Simulation summary

Crystal & System & Method & Remark & Result \\
\hline
polar Pca2₁ HfO$_{2}$ containing Ca on 3.12% of cation sites together with compensating O-site vacancies on 1.56% of O sites & uniform switching with polar-spacer interchange, (001) film, ε$_{biax}$ = -3%, one quasirandom Hf$_{31}$CaO$_{63}$ cell & PBEsol & not checked against measurements & polarisation switching barrier 77.2 meV per formula unit; energy of the polarization-reversed state with respect to the starting state, for a fixed dopant arrangement 26.4 meV per formula unit; spontaneous polarization P$_{s}$ (half the switched charge along c) 58.6 μC/cm2 \\
wurtzite-structure AlN with 16.7% of its cation sites occupied by Lu & ε = -2% (biaxial), (0001) film, Al$_{40}$Lu$_{8}$N$_{48}$ SQS supercell, collective wurtzite-to-wurtzite inversion via the layered-hexagonal geometry & r²SCAN & not checked against measurements & polarisation switching barrier 537.0 meV per formula unit; energy of the polarization-reversed state with respect to the starting state, for a fixed dopant arrangement 4.0 meV per formula unit; spontaneous polarization P$_{s}$ (half the switched charge along c) 132.2 μC/cm2 \\
polar Pca2₁ HfO$_{2}$ containing Ba on 3.12% of cation sites together with compensating O-site vacancies on 1.56% of O sites & Hf$_{31}$BaO$_{63}$ SQS (one configuration), (111) film strained biaxially by -1%, collective polarization reversal, o-t-o path & r2SCAN+rVV10 & not checked against measurements & polarisation switching barrier 87.2 meV per formula unit; energy of the polarization-reversed state with respect to the starting state, for a fixed dopant arrangement 65.3 meV per formula unit; spontaneous polarization P$_{s}$ (half the switched charge along c) 50.8 μC/cm2; P$_{s}$ along the film normal 29.9 μC/cm2 \\
Gd/Ta co-substituted Pca2₁ HfO$_{2}$ (Gd on 3.12% of cation sites, Ta on 3.12% of cation sites) & zero pressure, single Hf$_{30}$GdTaO$_{64}$ SQS realization, lowest switching path found with all atoms free to move independently, 32 f.u. & PBEsol & not checked against measurements & polarisation switching barrier 57.6 meV per formula unit \\
polar orthorhombic HfO$_{2}$ (space group Pca2₁) & (111)-oriented film under 0% epitaxial (biaxial) strain, coherent polarization switching through the tetragonal phase & PBEsol & not checked against measurements & polarisation switching barrier 80.4 meV per formula unit; spontaneous polarization P$_{s}$ (half the switched charge along c) 54.4 μC/cm2 \\
polar Pca2₁ Hf$_{0.5}$Zr$_{0.5}$O$_{2}$ containing Gd on 6.25% of cation sites together with compensating O-site vacancies on 1.56% of O sites & Hf$_{15}$Zr$_{15}$Gd$_{2}$O$_{63}$ SQS (one configuration), (001) film strained biaxially by 0%, collective polarization reversal, o-t-o path & LDA & not checked against measurements & polarisation switching barrier 41.8 meV per formula unit; energy of the polarization-reversed state with respect to the starting state, for a fixed dopant arrangement 19.2 meV per formula unit; spontaneous polarization P$_{s}$ (half the switched charge along c) 50.8 μC/cm2 \\
polar orthorhombic (Pca21) HfO2 with Zr on 50% of the cation sites, with the dopants filling adjacent cation planes in turn, normal to the polar phase's a axis & stress-free, Hf16Zr16O64 cell, uniform polarization reversal with oxygen crossing the cation planes, through Pbcm & PBEsol & not checked against measurements & polarisation switching barrier 152.4 meV per formula unit; energy of the polarization-reversed state with respect to the starting state, for a fixed dopant arrangement 0.0 meV per formula unit; spontaneous polarization P$_{s}$ (half the switched charge along c) 66.8 μC/cm2 \\
polar orthorhombic (Pca21) ZrO2 with Ge on 6.25% of the cation sites & (111) film at -2% biaxial strain, one quasi-random Zr30Ge2O64 cell, uniform polarization reversal through the tetragonal structure & HSE06 on r2SCAN+rVV10 geometries & not checked against measurements; the path passes a structure below both polar states & polarisation switching barrier 0.9 meV per formula unit \\
wurtzite AlN co-doped with Zn (4.17% of cation sites) and Hf (4.17% of cation sites) & zero pressure, single Al$_{44}$Zn$_{2}$Hf$_{2}$N$_{48}$ SQS realization, lowest switching path found with all atoms free to move independently, 48 f.u. & r²SCAN & not checked against measurements & polarisation switching barrier 81.0 meV per formula unit \\
charge-compensated Nb-doped polar orthorhombic ZrO$_{2}$ (Pca2_1) with Nb on 12.5% and vacancies on 3.12% of the cation sites & fully relaxed, one Zr$_{27}$Nb$_{4}$O$_{64}$ SQS, uniform switching through the tetragonal P4_2/nmc structure & PBEsol & not checked against measurements; the tetragonal structure is distorted & polarisation switching barrier 42.5 meV per formula unit; energy of the polarization-reversed state with respect to the starting state, for a fixed dopant arrangement 4.7 meV per formula unit; spontaneous polarization P$_{s}$ (half the switched charge along c) 55.7 μC/cm2 \\
wurtzite AlN with B on 8.33% of the cation sites and Lu on 8.33% of the cation sites & stress-free, one quasi-random Al40B4Lu4N48 cell, uniform polarization reversal through the layered hexagonal structure & PBEsol & not checked against measurements & polarisation switching barrier 230.4 meV per formula unit; energy of the polarization-reversed state with respect to the starting state, for a fixed dopant arrangement -9.9 meV per formula unit; spontaneous polarization P$_{s}$ (half the switched charge along c) 131.5 μC/cm2 \\
orthorhombic Pca2₁ HfO$_{2}$ with Zr on 75% of cation sites, the dopants ordered in consecutive neighbouring cation planes perpendicular to the polar phase's a axis & homogeneous switching, Pca2_1 → Pbcm → Pca2_1 with O crossing the cation planes, stress-free Zr$_{24}$Hf$_{8}$O$_{64}$ cell & LDA & not checked against measurements & polarisation switching barrier 139.4 meV per formula unit; energy of the polarization-reversed state with respect to the starting state, for a fixed dopant arrangement 0.0 meV per formula unit; spontaneous polarization P$_{s}$ (half the switched charge along c) 66.3 μC/cm2 \\
polar Pca2₁ Hf$_{0.5}$Zr$_{0.5}$O$_{2}$ containing La on 6.25% of cation sites together with compensating O-site vacancies on 1.56% of O sites & biaxially strained (0%) (111) film, single Hf$_{15}$Zr$_{15}$La$_{2}$O$_{63}$ SQS, coherent polarization reversal, O-crossing path through Pbcm (cation planes traversed) & PBEsol & not checked against measurements & polarisation switching barrier 138.4 meV per formula unit; energy of the polarization-reversed state with respect to the starting state, for a fixed dopant arrangement 5.1 meV per formula unit; spontaneous polarization P$_{s}$ (half the switched charge along c) 65.7 μC/cm2 \\
vacancy-compensated ZrO$_{2}$:Y (space group Pca21, 6.25 at.% Y on a cation basis, 1.56% of O sites empty, dopants filling neighboring cation planes ⊥ c in turn) & stress-free Zr$_{30}$Y$_{2}$O$_{63}$ supercell, lowest-barrier unconstrained polarization reversal pathway found in 32 f.u. & PBEsol & not checked against measurements & polarisation switching barrier 15.2 meV per formula unit \\
polar orthorhombic (Pca21) Hf0.5Zr0.5O2 with Ti on 6.25% of the cation sites & (001) film at -2% biaxial strain, one quasi-random Hf15Zr15Ti2O64 cell, uniform polarization reversal with the polar and spacer layers swapping roles & r2SCAN+rVV10 & not checked against measurements & polarisation switching barrier 68.6 meV per formula unit; energy of the polarization-reversed state with respect to the starting state, for a fixed dopant arrangement 0.2 meV per formula unit; spontaneous polarization P$_{s}$ (half the switched charge along c) 61.4 μC/cm2 \\
polar Pca2₁ ZrO$_{2}$ containing Sc on 6.25% of cation sites together with compensating O-site vacancies on 1.56% of O sites & fully relaxed, one Zr$_{30}$Sc$_{2}$O$_{63}$ SQS, uniform switching through the tetragonal P4_2/nmc structure & LDA & not checked against measurements & polarisation switching barrier 25.2 meV per formula unit; energy of the polarization-reversed state with respect to the starting state, for a fixed dopant arrangement 3.9 meV per formula unit; spontaneous polarization P$_{s}$ (half the switched charge along c) 52.0 μC/cm2 \\
polar orthorhombic (space group No. 29) ZrO$_{2}$ co-substituted with Gd (6.25% of cation sites) and Ge (3.12% of cation sites) plus compensating O-site vacancies (1.56% of O sites) & cell relaxed to zero stress, single Zr$_{29}$Gd$_{2}$GeO$_{63}$ SQS, all units switched together through Pbcm, oxygen penetrating the cation planes & r²SCAN & not checked against measurements & polarisation switching barrier 135.6 meV per formula unit; energy of the polarization-reversed state with respect to the starting state, for a fixed dopant arrangement 9.5 meV per formula unit; spontaneous polarization P$_{s}$ (half the switched charge along c) 71.3 μC/cm2 \\
wurtzite GaN with Y on 8.33% of the cation sites & (0001) film at 0% biaxial strain, one quasi-random Ga44Y4N48 cell, lowest unconstrained path found for polarization reversal in 48 formula units & LDA & not checked against measurements & polarisation switching barrier 102.9 meV per formula unit \\
wurtzite-structure GaN with 25% of its cation sites occupied by Yb & zero pressure, single Ga$_{36}$Yb$_{12}$N$_{48}$ SQS realization, lowest switching path found with all atoms free to move independently, 48 f.u. & PBEsol & not checked against measurements & polarisation switching barrier 79.4 meV per formula unit \\
polar Pca2₁ ZrO$_{2}$ containing Ba on 3.12% of cation sites together with compensating O-site vacancies on 1.56% of O sites & biaxially strained (-1%) (111) film, single Zr$_{31}$BaO$_{63}$ SQS, coherent polarization reversal, O-crossing path through Pbcm (cation planes traversed) & LDA & not checked against measurements & polarisation switching barrier 120.8 meV per formula unit; energy of the polarization-reversed state with respect to the starting state, for a fixed dopant arrangement -2.6 meV per formula unit; spontaneous polarization P$_{s}$ (half the switched charge along c) 62.0 μC/cm2 \\
wurtzite AlN with B on 25% of the cation sites & stress-free, one quasi-random Al36B12N48 cell, lowest unconstrained path found for polarization reversal in 48 formula units & r²SCAN & not checked against measurements & polarisation switching barrier 59.4 meV per formula unit \\
polar orthorhombic (space group No. 29) HfO$_{2}$ co-substituted with Gd (6.25% of cation sites) and Si (3.12% of cation sites) plus compensating O-site vacancies (1.56% of O sites) & all stresses relaxed to zero, one SQS model Hf$_{29}$Gd$_{2}$SiO$_{63}$, homogeneous (not domain-wall) switching with polar and spacer layers swapped & PBEsol & not checked against measurements; includes an atom's hop to another site; the band's highest image may be no saddle; another path to the same state is lower & polarisation switching barrier 95.8 meV per formula unit \\
wurtzite GaN co-doped with Mg (8.33% of cation sites) and Zr (8.33% of cation sites) & 0 GPa, one Ga$_{40}$Mg$_{4}$Zr$_{4}$N$_{48}$ quasirandom supercell, spatially uniform +P to −P switching through P6_3/mmc & r2SCAN+rVV10 & not checked against measurements & polarisation switching barrier 339.0 meV per formula unit; energy of the polarization-reversed state with respect to the starting state, for a fixed dopant arrangement 2.9 meV per formula unit; spontaneous polarization P$_{s}$ (half the switched charge along c) 125.9 μC/cm2 \\
wurtzite-structure GaN with 16.7% of its cation sites occupied by Yb & 0 GPa, one Ga$_{40}$Yb$_{8}$N$_{48}$ quasirandom supercell, spatially uniform +P to −P switching through P6_3/mmc & PBEsol & not checked against measurements & polarisation switching barrier 330.1 meV per formula unit; energy of the polarization-reversed state with respect to the starting state, for a fixed dopant arrangement 1.6 meV per formula unit; spontaneous polarization P$_{s}$ (half the switched charge along c) 122.2 μC/cm2 \\
polar Pca2₁ Hf$_{0.5}$Zr$_{0.5}$O$_{2}$ containing Sc on 6.25% of cation sites together with compensating O-site vacancies on 1.56% of O sites & Hf$_{15}$Zr$_{15}$Sc$_{2}$O$_{63}$ SQS (one configuration), (111) film strained biaxially by +1%, collective polarization reversal, o-t-o path & PBEsol & not checked against measurements & polarisation switching barrier 43.4 meV per formula unit; energy of the polarization-reversed state with respect to the starting state, for a fixed dopant arrangement 6.2 meV per formula unit; spontaneous polarization P$_{s}$ (half the switched charge along c) 48.5 μC/cm2 \\
polar orthorhombic (Pca21) Hf0.5Zr0.5O2 with Ca on 6.25% of the cation sites and compensating vacancies on 3.12% of the O sites & stress-free, one quasi-random Hf15Zr15Ca2O62 cell, uniform polarization reversal with oxygen crossing the cation planes, through Pbcm & r²SCAN & not checked against measurements & polarisation switching barrier 151.2 meV per formula unit; energy of the polarization-reversed state with respect to the starting state, for a fixed dopant arrangement 1.3 meV per formula unit; spontaneous polarization P$_{s}$ (half the switched charge along c) 65.0 μC/cm2 \\
wurtzite GaN with Ca on 25% of the cation sites and Zr on 25% of the cation sites & stress-free, one quasi-random Ga24Ca12Zr12N48 cell, lowest unconstrained path found for polarization reversal in 48 formula units & PBEsol & not checked against measurements & polarisation switching barrier 37.2 meV per formula unit \\
hexagonal wurtzite Al$_{0.75}$Sc$_{0.25}$N having Zn on 12.5% of its cation sites and compensating vacancies on 4.17% of its N sites & 0 GPa, one Al$_{30}$Sc$_{12}$Zn$_{6}$N$_{46}$ quasirandom supercell, spatially uniform +P to −P switching through P6_3/mmc & r²SCAN & not checked against measurements & polarisation switching barrier 89.7 meV per formula unit; energy of the polarization-reversed state with respect to the starting state, for a fixed dopant arrangement 3.8 meV per formula unit \\
polar orthorhombic (Pca21) ZrO2 with In on 6.25% of the cation sites and Nb on 6.25% of the cation sites & stress-free, one quasi-random Zr28In2Nb2O64 cell, lowest unconstrained path found for polarization reversal in 32 formula units & HSE06 on r2SCAN+rVV10 geometries & not checked against measurements; its saddle is one of uniform reversal & polarisation switching barrier 33.2 meV per formula unit \\
polar orthorhombic (Pca21) Hf0.5Zr0.5O2 & (111) film at -2% biaxial strain, one quasi-random Hf16Zr16O64 cell, uniform polarization reversal with the polar and spacer layers swapping roles & HSE06 on r2SCAN+rVV10 geometries & not checked against measurements & polarisation switching barrier 40.7 meV per formula unit \\
wurtzite-structure GaN with 33.3% of its cation sites occupied by Y & (0001) film, ε$_{xx}$ = ε$_{yy}$ = 0%, single SQS cell (Ga$_{32}$Y$_{16}$N$_{48}$), lowest unconstrained switching pathway found, 48 f.u. switched & HSE06 on r2SCAN+rVV10 geometries & not checked against measurements & polarisation switching barrier 42.9 meV per formula unit \\
polar orthorhombic (Pca21) HfO2 with Y on 6.25% of the cation sites and Ta on 6.25% of the cation sites & stress-free, one quasi-random Hf28Y2Ta2O64 cell, uniform polarization reversal with the polar and spacer layers swapping roles & HSE06 on r2SCAN+rVV10 geometries & not checked against measurements; may be too low, as this method's own top may lie elsewhere; another path to the same state is lower & polarisation switching barrier 36.7 meV per formula unit \\